Calculations on tetragonal Al₁₃Hf₂Mg₂Sc₃ (P4/mmm) with r²SCAN yield a magnetic moment per atom of 0.0 μ_B/atom.

With HSE, we obtain for orthorhombic Bi₅Mg₆Ba₃Sb (Pnma) a magnetic moment per atom of 0.0 μ_B/atom.

With r²SCAN, we obtain for orthorhombic NiNa₂O₂ (Immm) a magnetic moment per atom of 0.0 μ_B/atom.

With r²SCAN, we obtain for trigonal PbRb₂F₆ (P3̄m1) a magnetic moment per atom of 0.0 μ_B/atom.

With r²SCAN, we obtain for Ir3In2Ga2 (P4/mmm) a magnetic moment per atom of 0.0 μ_B/atom.

With r²SCAN, we obtain for orthorhombic AlRu₂Lu₂ (Immm) a magnetic moment per atom of 0.0 μ_B/atom.

With r²SCAN, we obtain for hexagonal TaScN₂ (P6₃/mmc) a magnetic moment per atom of 0.0 μ_B/atom.

With GGA-PBE, we obtain for orthorhombic FeMnP a magnetic moment per atom of 0.8 μ_B/atom.

With r²SCAN, we obtain for RaPtP (P213) a magnetic moment per atom of 0.0 μ_B/atom.

Calculations on orthorhombic KSiHS (Pnma) with r2SCAN+rVV10 yield a magnetic moment per atom of 0.0 μ_B/atom.

Calculations on monoclinic NbSmO₄ with r²SCAN (remark: 4f moments left out) yield a magnetic moment per atom of 0.0 μ_B/atom.

With r²SCAN, we obtain for rhombohedral Ti₅Hf₆N₁₂ (R3̄m) a magnetic moment per atom of 0.0 μ_B/atom.